Relaxed structures from a DFT study of these cases:
- a 2-atom Re cluster on α-cristobalite SiO2(101) with 4.9 F per nm²
- a single Re adatom on α-cristobalite SiO2(101) with 4.9 F per nm²
- a 3-atom Re cluster on α-cristobalite SiO2(101) with 4.9 F per nm²
- a 4-atom Re cluster on α-cristobalite SiO2(101) with 4.9 F per nm²
- a 5-atom Re cluster on α-cristobalite SiO2(101) with 4.9 F per nm²
- a 6-atom Re cluster on α-cristobalite SiO2(101) with 4.9 F per nm²

They can include metastable forms and reference structures, such as a clean host or a free molecule. Learned potentials proposed many of the starting structures, and made any amorphous part.

A slab (F8H8O56ReSi32, net moment 5 μB), relaxed in r2SCAN+rVV10 with the first 40 atoms held:
105
Lattice="12.8567 0 0 -2.0524 12.6918 0 0 0 26.7" pbc="T T F"
H 7.08 2.814 2
H 3.353 5.987 2
H -0.375 9.16 2
H 8.755 12.333 2
H 1.73 0.184 2.474
H 10.859 3.357 2.474
H 7.132 6.53 2.474
H 3.405 9.703 2.474
O 5.86 1.102 3.332
O 2.133 4.275 3.332
O 11.262 7.448 3.332
O 7.535 10.621 3.332
Si 6.589 2.542 3.355
Si 2.862 5.715 3.355
Si -0.866 8.888 3.355
Si 8.264 12.061 3.355
Si 2.254 0.294 3.843
O 9.267 0.518 3.774
Si 11.383 3.467 3.843
O 5.539 3.691 3.774
Si 7.656 6.64 3.843
O 1.812 6.864 3.774
Si 3.929 9.813 3.843
O 10.941 10.037 3.774
O 0 2.816 3.898
O 9.129 5.989 3.898
O 5.402 9.162 3.898
O 1.675 12.335 3.898
Si 5.232 0.017 4.345
O 2.383 1.84 4.29
Si 1.505 3.19 4.345
O 11.512 5.013 4.29
Si 10.634 6.363 4.345
O 7.785 8.186 4.29
Si 6.907 9.536 4.345
O 4.058 11.359 4.29
O 7.806 2.578 4.414
O 4.078 5.75 4.414
O 0.351 8.923 4.414
O 9.48 12.096 4.414
Si 9.104 1.718 4.846
Si 5.377 4.892 4.846
Si 1.65 8.065 4.845
Si 10.778 11.238 4.846
O 10.408 2.674 4.867
O 6.681 5.848 4.867
O 2.954 9.021 4.867
O -0.774 12.193 4.867
O 5.263 0.648 5.832
O 1.537 3.822 5.832
O 10.665 6.995 5.832
O 6.939 10.17 5.832
O 8.903 1.124 6.331
O 5.173 4.301 6.333
O 1.451 7.471 6.331
O 10.579 10.643 6.332
Si 4.713 0.379 7.325
O 0.244 2.116 7.329
Si 0.989 3.55 7.325
O 9.379 5.288 7.328
Si 10.116 6.725 7.324
O 5.65 8.456 7.314
Si 6.387 9.893 7.322
O 1.916 11.637 7.327
O 3.668 1.537 7.731
O -0.051 4.711 7.738
O 9.071 7.882 7.735
O 5.341 11.05 7.733
Si 9.519 1.278 7.819
Si 5.794 4.452 7.82
Si 2.067 7.633 7.819
Si -1.663 10.8 7.82
O 10.99 0.617 7.882
O 7.265 3.795 7.878
O 3.536 6.973 7.886
O -0.193 10.138 7.885
O 9.666 2.833 8.231
O 5.935 6.006 8.238
O 2.212 9.188 8.231
O -1.514 12.355 8.23
Si 12.495 0.993 8.31
Si 8.771 4.165 8.308
Si 5.045 7.343 8.31
Si 1.312 10.517 8.312
O 5.932 0.419 8.38
O 2.208 3.591 8.38
O 11.333 6.77 8.383
O 7.603 9.937 8.381
O 8.538 0.505 8.834
Si 3.509 2.74 8.799
O 4.822 3.667 8.833
Si -0.22 5.921 8.793
O 1.079 6.868 8.834
Si 8.908 9.089 8.796
O 10.211 10.03 8.836
Si 5.181 12.257 8.794
F 12.528 1.55 9.779
F 8.802 4.723 9.777
F 5.094 7.927 9.77
F 1.343 11.071 9.782
F 3.294 2.136 10.23
F -0.427 5.337 10.234
F 8.697 8.5 10.232
F 4.967 11.67 10.231
Re 3.058 5.579 11.746

A slab (F8H8O56ReSi32, net moment 5 μB), relaxed in r2SCAN+rVV10 with the first 40 atoms held:
105
Lattice="12.8567 0 0 -2.0524 12.6918 0 0 0 26.7" pbc="T T F"
H 7.08 2.814 2
H 3.353 5.987 2
H -0.375 9.16 2
H 8.755 12.333 2
H 1.73 0.184 2.474
H 10.859 3.357 2.474
H 7.132 6.53 2.474
H 3.405 9.703 2.474
O 5.86 1.102 3.332
O 2.133 4.275 3.332
O 11.262 7.448 3.332
O 7.535 10.621 3.332
Si 6.589 2.542 3.355
Si 2.862 5.715 3.355
Si -0.866 8.888 3.355
Si 8.264 12.061 3.355
Si 2.254 0.294 3.843
O 9.267 0.518 3.774
Si 11.383 3.467 3.843
O 5.539 3.691 3.774
Si 7.656 6.64 3.843
O 1.812 6.864 3.774
Si 3.929 9.813 3.843
O 10.941 10.037 3.774
O 0 2.816 3.898
O 9.129 5.989 3.898
O 5.402 9.162 3.898
O 1.675 12.335 3.898
Si 5.232 0.017 4.345
O 2.383 1.84 4.29
Si 1.505 3.19 4.345
O 11.512 5.013 4.29
Si 10.634 6.363 4.345
O 7.785 8.186 4.29
Si 6.907 9.536 4.345
O 4.058 11.359 4.29
O 7.806 2.578 4.414
O 4.078 5.75 4.414
O 0.351 8.923 4.414
O 9.48 12.096 4.414
Si 9.104 1.718 4.846
Si 5.376 4.891 4.846
Si 1.649 8.064 4.846
Si 10.78 11.239 4.845
O 10.408 2.674 4.867
O 6.68 5.848 4.867
O 2.953 9.02 4.867
O -0.774 12.194 4.867
O 5.264 0.651 5.832
O 1.537 3.823 5.832
O 10.664 6.995 5.833
O 6.937 10.167 5.833
O 8.904 1.122 6.332
O 5.175 4.298 6.332
O 1.447 7.471 6.332
O 10.582 10.643 6.33
Si 4.716 0.38 7.324
O 0.245 2.119 7.324
Si 0.987 3.554 7.324
O 9.377 5.286 7.329
Si 10.115 6.723 7.325
O 5.648 8.461 7.328
Si 6.386 9.897 7.325
O 1.923 11.636 7.325
O 3.668 1.534 7.736
O -0.057 4.712 7.736
O 9.066 7.876 7.736
O 5.342 11.054 7.737
Si 9.519 1.278 7.82
Si 5.792 4.452 7.82
Si 2.066 7.626 7.819
Si -1.659 10.802 7.818
O 10.989 0.618 7.885
O 7.262 3.791 7.883
O 3.536 6.963 7.881
O -0.188 10.144 7.892
O 9.667 2.833 8.231
O 5.939 6.008 8.231
O 2.216 9.181 8.229
O -1.515 12.359 8.225
Si 12.495 0.997 8.308
Si 8.769 4.164 8.311
Si 5.041 7.338 8.31
Si 1.321 10.514 8.31
O 5.932 0.423 8.384
O 2.204 3.594 8.383
O 11.334 6.771 8.382
O 7.604 9.94 8.383
O 8.539 0.508 8.839
Si 3.507 2.743 8.796
O 4.811 3.682 8.838
Si -0.22 5.92 8.796
O 1.085 6.859 8.838
Si 8.906 9.086 8.793
O 10.211 10.025 8.824
Si 5.181 12.262 8.798
F 12.53 1.562 9.775
F 8.8 4.721 9.78
F 5.072 7.896 9.779
F 1.369 11.077 9.778
F 3.29 2.152 10.232
F -0.435 5.331 10.232
F 8.701 8.507 10.235
F 4.966 11.674 10.234
Re -1.534 11.397 12.107

A slab (F8H8O56ReSi32, net moment 5 μB), relaxed in r2SCAN+rVV10 with the first 40 atoms held:
105
Lattice="12.8567 0 0 -2.0524 12.6918 0 0 0 26.7" pbc="T T F"
H 7.08 2.814 2
H 3.353 5.987 2
H -0.375 9.16 2
H 8.755 12.333 2
H 1.73 0.184 2.474
H 10.859 3.357 2.474
H 7.132 6.53 2.474
H 3.405 9.703 2.474
O 5.86 1.102 3.332
O 2.133 4.275 3.332
O 11.262 7.448 3.332
O 7.535 10.621 3.332
Si 6.589 2.542 3.355
Si 2.862 5.715 3.355
Si -0.866 8.888 3.355
Si 8.264 12.061 3.355
Si 2.254 0.294 3.843
O 9.267 0.518 3.774
Si 11.383 3.467 3.843
O 5.539 3.691 3.774
Si 7.656 6.64 3.843
O 1.812 6.864 3.774
Si 3.929 9.813 3.843
O 10.941 10.037 3.774
O 0 2.816 3.898
O 9.129 5.989 3.898
O 5.402 9.162 3.898
O 1.675 12.335 3.898
Si 5.232 0.017 4.345
O 2.383 1.84 4.29
Si 1.505 3.19 4.345
O 11.512 5.013 4.29
Si 10.634 6.363 4.345
O 7.785 8.186 4.29
Si 6.907 9.536 4.345
O 4.058 11.359 4.29
O 7.806 2.578 4.414
O 4.078 5.75 4.414
O 0.351 8.923 4.414
O 9.48 12.096 4.414
Si 9.104 1.718 4.846
Si 5.376 4.892 4.846
Si 1.649 8.065 4.846
Si 10.778 11.238 4.846
O 10.408 2.674 4.866
O 6.68 5.846 4.866
O 2.953 9.02 4.866
O -0.775 12.193 4.866
O 5.263 0.647 5.832
O 1.534 3.82 5.833
O 10.665 6.994 5.833
O 6.939 10.168 5.832
O 8.902 1.124 6.33
O 5.174 4.301 6.333
O 1.451 7.472 6.332
O 10.577 10.643 6.331
Si 4.71 0.376 7.323
O 0.24 2.116 7.326
Si 0.986 3.549 7.325
O 9.377 5.284 7.324
Si 10.114 6.721 7.324
O 5.65 8.452 7.313
Si 6.386 9.89 7.321
O 1.914 11.634 7.322
O 3.664 1.533 7.731
O -0.056 4.709 7.737
O 9.069 7.879 7.733
O 5.339 11.046 7.733
Si 9.515 1.276 7.82
Si 5.79 4.45 7.822
Si 2.064 7.63 7.821
Si -1.667 10.798 7.82
O 10.986 0.617 7.885
O 7.262 3.794 7.88
O 3.534 6.971 7.888
O -0.197 10.137 7.886
O 9.661 2.83 8.234
O 5.931 6.003 8.243
O 2.209 9.184 8.233
O -1.521 12.353 8.232
Si 12.493 0.993 8.309
Si 8.768 4.165 8.308
Si 5.043 7.341 8.309
Si 1.31 10.514 8.309
O 5.927 0.414 8.381
O 2.204 3.588 8.382
O 11.329 6.763 8.384
O 7.601 9.933 8.383
O 8.533 0.503 8.833
Si 3.505 2.736 8.798
O 4.817 3.664 8.834
Si -0.222 5.916 8.796
O 1.075 6.865 8.834
Si 8.905 9.084 8.796
O 10.206 10.028 8.835
Si 5.177 12.253 8.794
F 12.525 1.552 9.778
F 8.8 4.724 9.776
F 5.092 7.927 9.768
F 1.342 11.075 9.777
F 3.293 2.134 10.23
F -0.431 5.331 10.236
F 8.696 8.496 10.232
F 4.967 11.667 10.231
Re 3.067 5.601 11.793

A slab (F8H8O56ReSi32, net moment 5 μB), relaxed in r2SCAN+rVV10 with the first 40 atoms held:
105
Lattice="12.8567 0 0 -2.0524 12.6918 0 0 0 26.7" pbc="T T F"
H 7.08 2.814 2
H 3.353 5.987 2
H -0.375 9.16 2
H 8.755 12.333 2
H 1.73 0.184 2.474
H 10.859 3.357 2.474
H 7.132 6.53 2.474
H 3.405 9.703 2.474
O 5.86 1.102 3.332
O 2.133 4.275 3.332
O 11.262 7.448 3.332
O 7.535 10.621 3.332
Si 6.589 2.542 3.355
Si 2.862 5.715 3.355
Si -0.866 8.888 3.355
Si 8.264 12.061 3.355
Si 2.254 0.294 3.843
O 9.267 0.518 3.774
Si 11.383 3.467 3.843
O 5.539 3.691 3.774
Si 7.656 6.64 3.843
O 1.812 6.864 3.774
Si 3.929 9.813 3.843
O 10.941 10.037 3.774
O 0 2.816 3.898
O 9.129 5.989 3.898
O 5.402 9.162 3.898
O 1.675 12.335 3.898
Si 5.232 0.017 4.345
O 2.383 1.84 4.29
Si 1.505 3.19 4.345
O 11.512 5.013 4.29
Si 10.634 6.363 4.345
O 7.785 8.186 4.29
Si 6.907 9.536 4.345
O 4.058 11.359 4.29
O 7.806 2.578 4.414
O 4.078 5.75 4.414
O 0.351 8.923 4.414
O 9.48 12.096 4.414
Si 9.104 1.719 4.845
Si 5.376 4.892 4.845
Si 1.649 8.065 4.845
Si 10.778 11.238 4.846
O 10.408 2.674 4.866
O 6.68 5.847 4.866
O 2.953 9.02 4.866
O -0.774 12.192 4.865
O 5.264 0.646 5.834
O 1.536 3.82 5.833
O 10.665 6.992 5.833
O 6.936 10.164 5.834
O 8.903 1.127 6.331
O 5.173 4.298 6.331
O 1.447 7.471 6.33
O 10.574 10.649 6.332
Si 4.702 0.369 7.321
O 0.236 2.099 7.302
Si 0.974 3.537 7.319
O 9.354 5.281 7.303
Si 10.101 6.714 7.318
O 5.627 8.457 7.314
Si 6.378 9.888 7.322
O 1.907 11.626 7.31
O 3.659 1.528 7.729
O -0.072 4.694 7.73
O 9.056 7.872 7.726
O 5.339 11.051 7.732
Si 9.508 1.285 7.823
Si 5.777 4.452 7.823
Si 2.049 7.623 7.823
Si -1.676 10.795 7.825
O 10.977 0.625 7.899
O 7.246 3.79 7.898
O 3.519 6.962 7.899
O -0.204 10.138 7.89
O 9.652 2.839 8.238
O 5.922 6.007 8.237
O 2.195 9.177 8.24
O -1.536 12.347 8.25
Si 12.488 0.996 8.309
Si 8.756 4.171 8.305
Si 5.029 7.341 8.309
Si 1.304 10.513 8.306
O 5.909 0.402 8.39
O 2.183 3.574 8.387
O 11.309 6.742 8.387
O 7.589 9.918 8.388
O 8.513 0.519 8.831
Si 3.492 2.731 8.794
O 4.789 3.681 8.832
Si -0.237 5.899 8.793
O 1.06 6.849 8.829
Si 8.896 9.072 8.796
O 10.204 10.006 8.829
Si 5.17 12.255 8.795
F 12.547 1.595 9.763
F 8.801 4.748 9.766
F 5.073 7.911 9.773
F 1.346 11.086 9.769
F 3.291 2.139 10.23
F -0.438 5.309 10.23
F 8.693 8.467 10.228
F 4.971 11.666 10.234
Re 8.473 11.943 11.786

A slab (F8H8O56ReSi32, net moment 3 μB), relaxed in r2SCAN+rVV10 with the first 40 atoms held:
105
Lattice="12.8567 0 0 -2.0524 12.6918 0 0 0 26.7" pbc="T T F"
H 7.08 2.814 2
H 3.353 5.987 2
H -0.375 9.16 2
H 8.755 12.333 2
H 1.73 0.184 2.474
H 10.859 3.357 2.474
H 7.132 6.53 2.474
H 3.405 9.703 2.474
O 5.86 1.102 3.332
O 2.133 4.275 3.332
O 11.262 7.448 3.332
O 7.535 10.621 3.332
Si 6.589 2.542 3.355
Si 2.862 5.715 3.355
Si -0.866 8.888 3.355
Si 8.264 12.061 3.355
Si 2.254 0.294 3.843
O 9.267 0.518 3.774
Si 11.383 3.467 3.843
O 5.539 3.691 3.774
Si 7.656 6.64 3.843
O 1.812 6.864 3.774
Si 3.929 9.813 3.843
O 10.941 10.037 3.774
O 0 2.816 3.898
O 9.129 5.989 3.898
O 5.402 9.162 3.898
O 1.675 12.335 3.898
Si 5.232 0.017 4.345
O 2.383 1.84 4.29
Si 1.505 3.19 4.345
O 11.512 5.013 4.29
Si 10.634 6.363 4.345
O 7.785 8.186 4.29
Si 6.907 9.536 4.345
O 4.058 11.359 4.29
O 7.806 2.578 4.414
O 4.078 5.75 4.414
O 0.351 8.923 4.414
O 9.48 12.096 4.414
Si 5.375 4.893 4.843
Si 1.648 8.064 4.843
Si 9.1 1.717 4.853
O 10.406 2.67 4.869
O 6.681 5.847 4.867
O 2.958 9.011 4.861
Si 10.79 11.237 4.859
O -0.781 12.211 4.859
O 5.243 0.741 5.779
O 1.524 3.807 5.841
O 10.647 6.975 5.841
O 6.92 10.168 5.836
O 5.163 4.31 6.331
O 1.43 7.444 6.312
O 8.88 1.133 6.352
O 10.701 10.65 6.362
Si 4.624 0.411 7.226
O 1.926 11.635 7.163
O 0.097 2.2 7.337
Si 0.925 3.588 7.322
Si 10.093 6.751 7.338
Si 6.379 9.896 7.328
O 9.341 5.317 7.392
O 5.649 8.459 7.355
O 3.569 1.552 7.657
O -0.054 4.81 7.703
O 9.065 7.937 7.716
O 5.298 11.041 7.734
Si 5.742 4.459 7.83
Si 2.052 7.684 7.787
Si 9.451 1.284 7.861
O 7.216 3.81 7.919
O 3.505 6.966 7.87
Si -1.584 10.866 7.877
O 10.912 0.623 7.969
O 2.264 9.238 8.091
O -0.105 10.294 8.127
O 5.889 0.538 8.243
O -1.553 12.445 8.227
Si 12.425 1.049 8.335
O 9.584 2.834 8.288
O 5.885 6.005 8.275
Si 4.997 7.345 8.32
O 2.118 3.575 8.415
Si 8.717 4.19 8.355
O 11.306 6.818 8.4
O 7.597 9.987 8.38
Si 1.481 10.646 8.431
Si 5.06 12.306 8.683
Si 3.438 2.725 8.758
O 4.741 3.666 8.813
Si -0.221 5.996 8.788
O 1.06 6.964 8.838
Si 8.923 9.149 8.778
O 10.22 10.09 8.83
O 8.441 0.489 8.87
F 12.475 1.614 9.802
F 8.736 4.73 9.831
F 5.005 7.92 9.788
F 4.504 11.717 10.1
F 3.286 2.075 10.183
F -0.411 5.376 10.216
F 8.702 8.555 10.213
Re 2.17 11.551 10.507
F 0.497 11.639 11.278

A slab (F8H8O56ReSi32, net moment 5 μB), relaxed in PBEsol with the first 40 atoms held:
105
Lattice="12.8567 0 0 -2.0524 12.6918 0 0 0 26.7" pbc="T T F"
H 7.08 2.814 2
H 3.353 5.987 2
H -0.375 9.16 2
H 8.755 12.333 2
H 1.73 0.184 2.474
H 10.859 3.357 2.474
H 7.132 6.53 2.474
H 3.405 9.703 2.474
O 5.86 1.102 3.332
O 2.133 4.275 3.332
O 11.262 7.448 3.332
O 7.535 10.621 3.332
Si 6.589 2.542 3.355
Si 2.862 5.715 3.355
Si -0.866 8.888 3.355
Si 8.264 12.061 3.355
Si 2.254 0.294 3.843
O 9.267 0.518 3.774
Si 11.383 3.467 3.843
O 5.539 3.691 3.774
Si 7.656 6.64 3.843
O 1.812 6.864 3.774
Si 3.929 9.813 3.843
O 10.941 10.037 3.774
O 0 2.816 3.898
O 9.129 5.989 3.898
O 5.402 9.162 3.898
O 1.675 12.335 3.898
Si 5.232 0.017 4.345
O 2.383 1.84 4.29
Si 1.505 3.19 4.345
O 11.512 5.013 4.29
Si 10.634 6.363 4.345
O 7.785 8.186 4.29
Si 6.907 9.536 4.345
O 4.058 11.359 4.29
O 7.806 2.578 4.414
O 4.078 5.75 4.414
O 0.351 8.923 4.414
O 9.48 12.096 4.414
Si 9.107 1.718 4.858
O 10.414 2.676 4.883
Si 5.379 4.891 4.858
O 6.686 5.849 4.882
Si 1.652 8.064 4.858
O 2.959 9.021 4.882
Si 10.781 11.237 4.859
O -0.768 12.194 4.882
O 5.263 0.639 5.846
O 1.534 3.814 5.845
O 10.664 6.986 5.845
O 6.935 10.157 5.847
O 8.905 1.132 6.355
O 5.175 4.303 6.354
O 1.449 7.476 6.354
O 10.576 10.654 6.356
Si 4.708 0.379 7.346
Si 0.98 3.547 7.344
Si 10.106 6.724 7.343
Si 6.384 9.898 7.348
O 0.234 2.108 7.353
O 9.351 5.29 7.354
O 5.624 8.466 7.366
O 1.905 11.635 7.362
O 3.661 1.548 7.746
O -0.07 4.713 7.747
O 9.058 7.891 7.743
O 5.341 11.07 7.75
O 10.982 0.614 7.934
Si 9.514 1.294 7.854
O 7.251 3.779 7.933
Si 5.784 4.461 7.853
O 3.524 6.951 7.934
Si 2.056 7.631 7.854
O -0.199 10.128 7.925
Si -1.669 10.803 7.855
O 9.674 2.848 8.28
O 5.945 6.016 8.279
O 2.217 9.186 8.282
O -1.514 12.357 8.292
O 5.918 0.431 8.421
Si 12.49 0.999 8.366
O 2.191 3.603 8.418
Si 8.758 4.175 8.361
O 11.317 6.771 8.418
Si 5.031 7.344 8.366
O 7.597 9.947 8.419
Si 1.306 10.516 8.363
Si 3.497 2.743 8.829
Si -0.233 5.911 8.828
Si 8.901 9.084 8.831
Si 5.174 12.267 8.83
O 8.522 0.535 8.88
O 4.798 3.697 8.881
O 1.069 6.865 8.878
O 10.213 10.022 8.878
F 12.538 1.58 9.834
F 8.791 4.734 9.837
F 5.064 7.896 9.845
F 1.337 11.072 9.84
F 3.287 2.146 10.271
F -0.442 5.317 10.271
F 8.689 8.475 10.268
F 4.967 11.674 10.275
Re 8.466 11.939 11.842

A slab (F8H8O56ReSi32, net moment 5 μB), relaxed in rev-vdW-DF2 with the first 40 atoms held:
105
Lattice="12.8567 0 0 -2.0524 12.6918 0 0 0 26.7" pbc="T T F"
H 7.08 2.814 2
H 3.353 5.987 2
H -0.375 9.16 2
H 8.755 12.333 2
H 1.73 0.184 2.474
H 10.859 3.357 2.474
H 7.132 6.53 2.474
H 3.405 9.703 2.474
O 5.86 1.102 3.332
O 2.133 4.275 3.332
O 11.262 7.448 3.332
O 7.535 10.621 3.332
Si 6.589 2.542 3.355
Si 2.862 5.715 3.355
Si -0.866 8.888 3.355
Si 8.264 12.061 3.355
Si 2.254 0.294 3.843
O 9.267 0.518 3.774
Si 11.383 3.467 3.843
O 5.539 3.691 3.774
Si 7.656 6.64 3.843
O 1.812 6.864 3.774
Si 3.929 9.813 3.843
O 10.941 10.037 3.774
O 0 2.816 3.898
O 9.129 5.989 3.898
O 5.402 9.162 3.898
O 1.675 12.335 3.898
Si 5.232 0.017 4.345
O 2.383 1.84 4.29
Si 1.505 3.19 4.345
O 11.512 5.013 4.29
Si 10.634 6.363 4.345
O 7.785 8.186 4.29
Si 6.907 9.536 4.345
O 4.058 11.359 4.29
O 7.806 2.578 4.414
O 4.078 5.75 4.414
O 0.351 8.923 4.414
O 9.48 12.096 4.414
Si 9.105 1.715 4.864
O 10.416 2.675 4.892
Si 5.377 4.888 4.864
O 6.688 5.848 4.892
Si 1.65 8.061 4.864
O 2.961 9.021 4.892
Si 10.779 11.234 4.865
O -0.766 12.193 4.892
O 5.263 0.652 5.845
O 1.535 3.827 5.844
O 10.665 6.999 5.844
O 6.936 10.171 5.846
O 8.894 1.115 6.357
O 5.164 4.285 6.356
O 1.438 7.458 6.356
O 10.565 10.636 6.358
Si 4.688 0.375 7.338
O 0.226 2.092 7.319
Si 0.96 3.544 7.336
O 9.343 5.274 7.32
Si 10.087 6.721 7.335
O 5.616 8.45 7.332
Si 6.364 9.895 7.34
O 1.897 11.619 7.327
O 3.627 1.536 7.739
O -0.104 4.702 7.74
O 9.024 7.88 7.736
O 5.307 11.059 7.743
O 10.979 0.585 7.932
Si 9.509 1.27 7.858
O 7.248 3.75 7.931
Si 5.779 4.438 7.857
O 3.521 6.921 7.932
Si 2.051 7.608 7.858
O -0.202 10.098 7.924
Si -1.674 10.78 7.859
Si 12.493 0.985 8.348
O 9.681 2.831 8.276
Si 8.761 4.16 8.343
O 5.951 5.999 8.275
Si 5.034 7.33 8.348
O 2.224 9.169 8.278
Si 1.309 10.502 8.345
O -1.507 12.34 8.288
O 5.89 0.426 8.429
O 2.164 3.598 8.426
O 11.29 6.766 8.426
O 7.57 9.942 8.427
Si 3.471 2.731 8.832
Si -0.258 5.899 8.831
Si 8.875 9.072 8.834
Si 5.149 12.255 8.833
O 8.507 0.516 8.883
O 4.783 3.677 8.883
O 1.054 6.845 8.88
O 10.198 10.002 8.881
F 12.549 1.593 9.812
F 8.802 4.746 9.816
F 5.074 7.908 9.823
F 1.348 11.084 9.819
F 3.26 2.121 10.274
F -0.469 5.291 10.274
F 8.662 8.449 10.271
F 4.94 11.648 10.278
Re 8.458 11.932 11.833

A slab (F8H8O56Re2Si32, net moment 2 μB), relaxed in r2SCAN+rVV10 with the first 40 atoms held:
106
Lattice="12.8567 0 0 -2.0524 12.6918 0 0 0 26.7" pbc="T T F"
H 7.08 2.814 2
H 3.353 5.987 2
H -0.375 9.16 2
H 8.755 12.333 2
H 1.73 0.184 2.474
H 10.859 3.357 2.474
H 7.132 6.53 2.474
H 3.405 9.703 2.474
O 5.86 1.102 3.332
O 2.133 4.275 3.332
O 11.262 7.448 3.332
O 7.535 10.621 3.332
Si 6.589 2.542 3.355
Si 2.862 5.715 3.355
Si -0.866 8.888 3.355
Si 8.264 12.061 3.355
Si 2.254 0.294 3.843
O 9.267 0.518 3.774
Si 11.383 3.467 3.843
O 5.539 3.691 3.774
Si 7.656 6.64 3.843
O 1.812 6.864 3.774
Si 3.929 9.813 3.843
O 10.941 10.037 3.774
O 0 2.816 3.898
O 9.129 5.989 3.898
O 5.402 9.162 3.898
O 1.675 12.335 3.898
Si 5.232 0.017 4.345
O 2.383 1.84 4.29
Si 1.505 3.19 4.345
O 11.512 5.013 4.29
Si 10.634 6.363 4.345
O 7.785 8.186 4.29
Si 6.907 9.536 4.345
O 4.058 11.359 4.29
O 7.806 2.578 4.414
O 4.078 5.75 4.414
O 0.351 8.923 4.414
O 9.48 12.096 4.414
Si 9.104 1.719 4.847
Si 5.377 4.892 4.847
Si 1.649 8.065 4.846
Si 10.778 11.238 4.846
O 10.409 2.672 4.866
O 6.68 5.848 4.867
O 2.953 9.02 4.867
O -0.774 12.193 4.867
O 5.264 0.645 5.835
O 1.535 3.82 5.834
O 10.666 7 5.83
O 6.937 10.167 5.831
O 8.897 1.128 6.332
O 5.182 4.299 6.335
O 1.445 7.469 6.331
O 10.575 10.642 6.33
Si 4.717 0.369 7.327
O 0.249 2.104 7.324
Si 0.976 3.545 7.321
O 9.379 5.266 7.289
Si 10.105 6.71 7.315
O 5.63 8.462 7.315
Si 6.376 9.896 7.32
O 1.913 11.631 7.328
O 3.672 1.532 7.735
O -0.068 4.7 7.734
O 9.055 7.861 7.731
O 5.328 11.052 7.722
Si 9.512 1.272 7.823
Si 5.799 4.465 7.823
Si 2.053 7.622 7.822
Si -1.673 10.789 7.822
O 10.987 0.618 7.875
O 7.265 3.806 7.903
O 3.523 6.96 7.891
O -0.2 10.133 7.888
O 9.66 2.826 8.243
O 5.932 6.018 8.238
O 2.2 9.176 8.239
O -1.527 12.343 8.243
Si 12.49 0.987 8.308
Si 8.779 4.169 8.312
Si 5.03 7.347 8.309
Si 1.306 10.51 8.312
O 5.927 0.412 8.393
O 2.192 3.588 8.385
O 11.317 6.753 8.382
O 7.592 9.925 8.38
O 8.55 0.468 8.827
Si 3.504 2.748 8.778
O 4.801 3.696 8.834
Si -0.235 5.907 8.795
O 1.068 6.85 8.834
Si 8.894 9.071 8.791
O 10.199 10.011 8.829
Si 5.177 12.245 8.807
F 8.866 4.806 9.748
F 12.52 1.552 9.776
F 5.062 7.911 9.775
F 1.338 11.073 9.78
F 3.318 2.169 10.233
F -0.44 5.317 10.232
F 8.685 8.486 10.229
F 4.961 11.612 10.222
Re 6.106 2.337 11.568
Re 8.138 2.287 11.842

A slab (F8H8O56Re2Si32), relaxed in r2SCAN+rVV10 with the first 40 atoms held:
106
Lattice="12.8567 0 0 -2.0524 12.6918 0 0 0 26.7" pbc="T T F"
H 7.08 2.814 2
H 3.353 5.987 2
H -0.375 9.16 2
H 8.755 12.333 2
H 1.73 0.184 2.474
H 10.859 3.357 2.474
H 7.132 6.53 2.474
H 3.405 9.703 2.474
O 5.86 1.102 3.332
O 2.133 4.275 3.332
O 11.262 7.448 3.332
O 7.535 10.621 3.332
Si 6.589 2.542 3.355
Si 2.862 5.715 3.355
Si -0.866 8.888 3.355
Si 8.264 12.061 3.355
Si 2.254 0.294 3.843
O 9.267 0.518 3.774
Si 11.383 3.467 3.843
O 5.539 3.691 3.774
Si 7.656 6.64 3.843
O 1.812 6.864 3.774
Si 3.929 9.813 3.843
O 10.941 10.037 3.774
O 0 2.816 3.898
O 9.129 5.989 3.898
O 5.402 9.162 3.898
O 1.675 12.335 3.898
Si 5.232 0.017 4.345
O 2.383 1.84 4.29
Si 1.505 3.19 4.345
O 11.512 5.013 4.29
Si 10.634 6.363 4.345
O 7.785 8.186 4.29
Si 6.907 9.536 4.345
O 4.058 11.359 4.29
O 7.806 2.578 4.414
O 4.078 5.75 4.414
O 0.351 8.923 4.414
O 9.48 12.096 4.414
Si 9.103 1.719 4.846
Si 5.376 4.892 4.845
Si 1.649 8.065 4.847
Si 10.78 11.239 4.845
O 10.407 2.673 4.866
O 6.68 5.847 4.866
O 2.954 9.018 4.866
O -0.774 12.194 4.866
O 5.264 0.649 5.832
O 1.537 3.819 5.832
O 10.664 6.989 5.836
O 6.937 10.163 5.835
O 8.899 1.125 6.331
O 5.173 4.297 6.33
O 1.441 7.477 6.333
O 10.584 10.649 6.333
Si 4.701 0.364 7.317
O 0.221 2.117 7.31
Si 0.97 3.55 7.318
O 9.357 5.281 7.317
Si 10.113 6.709 7.325
O 5.634 8.448 7.311
Si 6.37 9.885 7.319
O 1.92 11.613 7.297
O 3.651 1.518 7.728
O -0.072 4.712 7.714
O 9.067 7.872 7.733
O 5.328 11.044 7.729
Si 9.505 1.277 7.824
Si 5.777 4.445 7.823
Si 2.05 7.617 7.826
Si -1.664 10.815 7.825
O 10.974 0.615 7.894
O 7.248 3.786 7.895
O 3.523 6.958 7.883
O -0.195 10.16 7.901
O 9.649 2.83 8.242
O 5.923 5.999 8.241
O 2.204 9.172 8.246
O -1.527 12.368 8.24
Si 12.481 1.005 8.309
Si 8.756 4.165 8.311
Si 5.028 7.333 8.304
Si 1.318 10.511 8.312
O 5.911 0.406 8.384
O 2.183 3.575 8.383
O 11.317 6.743 8.395
O 7.578 9.916 8.391
O 8.518 0.501 8.832
Si 3.487 2.724 8.791
O 4.789 3.669 8.828
Si -0.23 5.896 8.809
O 1.083 6.822 8.832
Si 8.901 9.089 8.774
O 10.186 10.046 8.822
Si 5.164 12.25 8.793
F 12.516 1.577 9.772
F 8.793 4.738 9.774
F 5.066 7.906 9.769
F 1.424 11.146 9.757
F 3.284 2.133 10.227
F -0.426 5.248 10.219
F 8.719 8.505 10.232
F 4.958 11.655 10.228
Re 0.393 8.991 11.636
Re 11.245 8.484 11.665
